Simulation summary

Q: What does Meep, on r2SCAN give for the V-Al-Sn compound V₆AlSn (space group Pm3̄)?
A: The wire-grid polarizer extinction ratio at 365 nm is 32.2 dB and the wire-grid polarizer transmittance at 365 nm is 67 %.

Q: What does r2SCAN+U+rVV10 give for Mg₂NiWO₆ (magnesium nickel tungsten oxide) (space group R3)?
A: The lowest optical phonon frequency is 183 cm^-1.

Q: What does r2SCAN give for the Hf-In compound HfIn (space group P4/mmm)?
A: The modulus of rigidity (G) is 60 GPa and the tensile modulus is 152 GPa.

Task: estimate the HSE06 result for BaY₂Te₄ (barium yttrium telluride) (space group Pnma).
Answer: calculated minimum direct band gap 1.44 eV, calculated band gap in the presence of spin-orbit coupling 1.21 eV, crystallographic density Dx 5.49 g/cm³ and ΔE vs. competing phases -31 meV atom⁻¹

Q: What does G0W0 with spin-orbit coupling give for CdSn3Ta2O9 (space group Cm)?
A: The calculated energy band gap is 3.70 eV.

Q: What does r2SCAN give for the (103̄) face of Lu₆Te₂S (space group P2₁/c)?
A: The surface energy γ is 0.97 J/m².

Q: What does r2SCAN give for Ni2MnIrO8 (space group Cmmm)?
A: The crystallographic density Dx is 7.20 g/cm³, the ΔE vs. competing phases is 49 meV atom⁻¹, the cohesive energy per atom is 4.69 eV/atom and the density of states at the Fermi level is 0.31 per eV per atom.

Q: What does r2SCAN give for the Mn-Rh-Zn compound MnRh₄Zn₃ (space group Pmmm)?
A: The energy of the FM state above the lowest magnetic order (collinear or noncollinear) is 0.0 meV per magnetic atom.